We ran rigid-ion Morse (force field) on rhombohedral magnesium metastannate (MgSnO3) in No. 148 (ordering with R-3 symmetry, 62% of pairs unlike) and found that its E − E(R-3 order, 25% unlike pairs) is 50.39 meV/atom.